Simulation summary

formula  symmetry  theory  volume [Å³/atom]
Pd6B  #15  DFT (r2SCAN)  14.0
ordered Hf0.5Ti0.5Al  #123  DFT (r2SCAN)  17.4